Computed values

According to r2SCAN meta-GGA, Mg3LaY2Ag3 [Amm2, no. 38] has a calculated density of 5.404 g cm⁻³, an average nearest-neighbor distance ⟨d_NN⟩ of 2.930 Å, an a-axis lattice constant of 4.022 Å, a b of 13.70 Å, a c of 7.956 Å and a La–neighbour distance averaged over the 11 closest atoms of 3.363 Å. At the MACE-MPA-0 (machine-learned potential) level, a neutral oxygen interstitial defect in Mg3Pd [P6_3cm, no. 185] (supercell of 24 atoms, under magnesium-rich conditions) shows a formation enthalpy of -3.67 eV. According to r2SCAN meta-GGA, the (100) face of Rb2NbO3F [I4mm, no. 107] (thickness t = 10.0 Å) has a valence band maximum below the vacuum level of 3.76 eV. According to r2SCAN meta-GGA, a neutral iron monovacancy (next to 4 Fe and 4 Ti) in TiFe2Ir [F-43m, no. 216] (32-atom cell, μ_i = μ_i(pure element)) (remark: doubtful: it includes the strain energy of another functional's geometry) has a formation enthalpy of 1.07 eV.